DFT results

## SnRuAs2 in R3m, at 2 GPa
PBEsol results
ΔV/V: -2.544 %

## TiZrGe in Cmcm
PBEsol results
isotropic aggregate V_S: 3.186 km s⁻¹
Debye temperature Θ_D from the average sound velocity: 404.5 K